First-principles data

rev-vdW-DF2 gives the band of the Al-O stretch of OH bonded to Al (one mode per cell) at the reacting site after the step Al-O-H* + HfCl4 → Al-O-HfCl3* + HCl (earlier: AlMe3 monomer binds at O-H and loses Me as CH4, then H2O replaces the grafted group's Me with OH, releasing CH4 (twice)) on low-cristobalite SiO2(101) (single-silanol coverage: 4.9 nm⁻²) (cell area 1.6 nm²) (remark: not checked against measurements; the product may have lower forms; less sure, as it couples to atoms that were held) an I_IR per cell (E ⊥ surface) of 18 km/mol.